Crystal	Symmetry	Case	Theory	Remark	Result	measured
Ba₄PoTe₃	Pm3̄m	+0.8% biaxial strain in the (001) plane	r2SCAN	-	density 5.225 g/cm³; mean distance to the nearest neighbour 3.542 Å; shortest distance from Ba to its first shell of neighbours 3.542 Å; longest distance from Ba to its first shell of neighbours 3.578 Å; strain normal to the (001) plane -0.207 %	-
CuPt₂Si	C2/m	-	PBEsol	-	density 14.87 g/cm³; mean distance to the nearest neighbour 2.474 Å; lattice constant a 7.192 Å; lattice constant b 7.529 Å; lattice constant c 5.351 Å; β of the conventional cell 132.0 °	-
TiCoGe	P63/mmc	-	r2SCAN	doubtful: a missing or small moment may come from starting with too little spin, or none	density 7.524 g/cm³; mean distance to the nearest neighbour 2.483 Å; lattice constant a 4.125 Å; lattice constant c 5.375 Å; mean distance from the Ti site to its 14 nearest neighbours 2.728 Å	-
SnHf₂SiO₈	Cmmm	-	r2SCAN	-	density 7.865 g/cm³; mean distance to the nearest neighbour 1.910 Å; lattice constant a 6.556 Å; lattice constant b 6.600 Å; lattice constant c 6.165 Å; mean distance from the Hf site to its 6 nearest neighbours 2.064 Å	-
CsNa₂SbSe₂S₂	Fmm2	-	r2SCAN	-	density 3.442 g/cm³; mean distance to the nearest neighbour 2.654 Å; lattice constant a 10.32 Å; lattice constant b 10.90 Å; lattice constant c 8.971 Å; mean distance from Se to its nearest neighbour 2.486 Å	-
Pt4S3O	I-42m	-	r2SCAN	-	density 10.86 g/cm³; mean distance to the nearest neighbour 2.228 Å; lattice constant a 4.786 Å; lattice constant c 11.92 Å; mean distance from S to its 4 nearest neighbours 2.273 Å; mean distance from O to its 4 nearest neighbours 2.204 Å	-
BaTaO₃	Pm3̄m	-	r2SCAN	-	density 8.879 g/cm³; mean distance to the nearest neighbour 2.215 Å; lattice constant a 4.092 Å; mean distance from the Ba site to its 12 nearest neighbours 2.893 Å	-
Ag₂O	P4₂/mnm	-	r2SCAN	-	density 8.140 g/cm³; mean distance to the nearest neighbour 2.184 Å; lattice constant a 5.571 Å; lattice constant c 3.046 Å; mean distance from Ag to its 3 nearest neighbours 2.277 Å	Ag2O (Pn-3m): density 7.1 g/cm³ (293 to 298 K)
KLiTlTaSe₄	I222	-	r2SCAN	-	density 5.503 g/cm³; mean distance to the nearest neighbour 2.684 Å; lattice constant a 6.806 Å; lattice constant b 8.081 Å; lattice constant c 8.200 Å; mean distance from the Li site to its 4 nearest neighbours 2.716 Å	-
Pb₅C₂Ge₂Sn	R3m	-	r2SCAN	-	density 8.550 g/cm³; mean distance to the nearest neighbour 2.558 Å; lattice constant a 3.614 Å; lattice constant c 68.20 Å; mean distance from the Pb site to its first shell of neighbours 2.564 Å	-
Pb₄Br₄I₃Cl	Cm	-	r2SCAN+rVV10	-	density 5.687 g/cm³; mean distance to the nearest neighbour 3.043 Å; lattice constant a 14.31 Å; lattice constant b 8.901 Å; lattice constant c 8.368 Å; β of the conventional cell 121.0 °	-
V₃Ru	Pm3̄n	-	r2SCAN	-	density 7.873 g/cm³; mean distance to the nearest neighbour 2.445 Å; lattice constant a 4.749 Å; mean distance from the V site to its 14 nearest neighbours 2.760 Å	-
Ti₂MoAlC₂	P3m1	-	r2SCAN	-	density 5.391 g/cm³; mean distance to the nearest neighbour 2.218 Å; lattice constant a 3.055 Å; lattice constant c 18.50 Å; mean distance from the Mo site to its first shell of neighbours 2.165 Å	-
Sc2MgO4	R3m	-	HSE06	-	density 3.470 g/cm³; mean distance to the nearest neighbour 2.018 Å; lattice constant a 3.390 Å; lattice constant c 25.71 Å; mean distance from the Mg site to its 4 nearest neighbours 2.001 Å	-
Mg₂Pd₃Ga	P3̄m1	-	r2SCAN	-	density 8.002 g/cm³; mean distance to the nearest neighbour 2.659 Å; lattice constant a 4.419 Å; lattice constant c 5.369 Å; mean distance from the Ga site to its 8 nearest neighbours 2.689 Å	-
Hf₂Pt₃	I4/mmm	-	PBEsol	-	density 18.09 g/cm³; mean distance to the nearest neighbour 2.753 Å; lattice constant a 3.447 Å; lattice constant c 14.56 Å; mean distance from the Hf site to its 12 nearest neighbours 2.963 Å	-
TiV₂S₄Se₂	P3̄m1	-	rVV10	-	density 4.129 g/cm³; mean distance to the nearest neighbour 2.430 Å; lattice constant a 3.380 Å; lattice constant c 17.72 Å; mean distance from the V site to its 6 nearest neighbours 2.458 Å	-
MoNbAl₆	Cmmm	-	r2SCAN	-	density 4.756 g/cm³; mean distance to the nearest neighbour 2.687 Å; lattice constant a 5.382 Å; lattice constant b 8.451 Å; lattice constant c 5.385 Å; mean distance from the Mo site to its 12 nearest neighbours 2.792 Å	-
InP	-	-1% biaxial strain in the (110) plane	HSE06	-	density 4.774 g/cm³; mean distance to the nearest neighbour 2.540 Å; shortest distance from P to its first shell of neighbours 2.540 Å; longest distance from P to its first shell of neighbours 2.549 Å; strain normal to the (110) plane 0.701 %	unstrained InP (F-43m): density 4.787 g/cm³ (300 K)
Zr4AlGa	I422	-	r2SCAN	-	density 6.183 g/cm³; mean distance to the nearest neighbour 2.837 Å; lattice constant a 6.773 Å; lattice constant c 5.405 Å; mean distance from the Al site to its 2 nearest neighbours 2.702 Å	-
ZnY₂GeO₆	R3̄	-	HSE06	-	density 6.116 g/cm³; mean distance to the nearest neighbour 1.971 Å; lattice constant a 5.469 Å; lattice constant c 12.95 Å; mean distance from the Zn site to its 6 nearest neighbours 2.089 Å	-
Ba₂AgAu₄Bi₃	P4̄m2	-	r2SCAN	-	density 10.71 g/cm³; mean distance to the nearest neighbour 3.005 Å; lattice constant a 4.978 Å; lattice constant c 11.25 Å; mean distance from the Bi site to its first shell of neighbours 2.862 Å	-
Ga₂S₃	R3̄c	-	r2SCAN	-	density 4.303 g/cm³; mean distance to the nearest neighbour 2.390 Å; lattice constant a 6.147 Å; lattice constant c 16.67 Å; mean distance from the Ga site to its 6 nearest neighbours 2.466 Å	Ga2S3 (β): density 3.63 g/cm³ (300 K)
Zr₅Pt₃	P4̄m2	-	r2SCAN	-	density 11.31 g/cm³; mean distance to the nearest neighbour 2.733 Å; lattice constant a 5.341 Å; lattice constant c 5.357 Å; mean distance from the Zr site to its first shell of neighbours 2.743 Å	-
Sr2Ca4P3At3	C2/m	-	r2SCAN	-	density 4.478 g/cm³; mean distance to the nearest neighbour 3.039 Å; lattice constant a 7.643 Å; lattice constant b 13.23 Å; lattice constant c 8.187 Å; β of the conventional cell 108.6 °	-
SrCuYSe₃	P2₁/m	-	r2SCAN	-	density 5.184 g/cm³; mean distance to the nearest neighbour 2.715 Å; lattice constant a 8.558 Å; lattice constant b 4.074 Å; lattice constant c 9.024 Å; β of the conventional cell 103.8 °	-
Cu₄SnSb₁₀	R3m	-	r2SCAN	-	density 5.516 g/cm³; mean distance to the nearest neighbour 2.540 Å; lattice constant a 8.763 Å; lattice constant c 21.60 Å; mean distance from the Sb site to its first shell of neighbours 2.718 Å	-
Cd6ZnSe7	R3m	-	r2SCAN	-	density 5.486 g/cm³; mean distance to the nearest neighbour 2.610 Å; lattice constant a 4.285 Å; lattice constant c 73.84 Å; mean distance from the Se site to its 4 nearest neighbours 2.629 Å	-
Pb₂TeCl₂	P3̄m1	-	r2SCAN	-	density 6.427 g/cm³; mean distance to the nearest neighbour 3.016 Å; lattice constant a 4.659 Å; lattice constant c 8.425 Å; mean distance from the Pb site to its 7 nearest neighbours 3.163 Å	-
SnP	R3̄m	-	r2SCAN+D3(BJ)	-	density 4.646 g/cm³; mean distance to the nearest neighbour 2.531 Å; lattice constant a 3.920 Å; lattice constant c 24.12 Å; mean distance from the Sn site to its 4 nearest neighbours 2.609 Å	SnP (GeP type, tetragonal, I4mm): density 5.68 g/cm³ (high-pressure phase quenched to ambient, powder X-ray diffraction)
RhAgCu4	F-43m	-	r2SCAN	-	density 10.05 g/cm³; mean distance to the nearest neighbour 2.519 Å; lattice constant a 6.749 Å; mean distance from the Ag site to its 16 nearest neighbours 2.830 Å	-
Hf₃Sn	Pm3̄n	-	r2SCAN	-	density 12.58 g/cm³; mean distance to the nearest neighbour 2.867 Å; lattice constant a 5.569 Å; mean distance from the Hf site to its 14 nearest neighbours 3.236 Å	-